First-principles data

B3PN2 (space group Cmcm) by RPA@r2SCAN (remark: doubtful: the cell and its end members may not have kept one structure) -> energy of mixing from BN and BP in the P63/mmc structure 273.4 meV/atom
hexagonal B6P5N (space group P-62m, hexagonal) by DFT-r2SCAN (remark: doubtful: it includes the strain energy of another functional's geometry) -> energy of mixing from BN and BP in the P63/mmc structure 158.0 meV/atom